First-principles data

When the aqueous [TiCl2(OH)3(H2O)]²⁻ ion (S = 1/2 state in an octahedral environment) is calculated with B3LYP-D4/C-PCM with 12 explicit outer waters, the d_avg(Ti–Cl) is 2.793 Å, the average Ti–OH bond length is 1.964 Å, the d_avg(Ti–OH₂) is 2.182 Å, the number of H-bonds donated by the solute to the outer waters is 3 and the H-bond count with outer waters (solute as acceptor) is 10.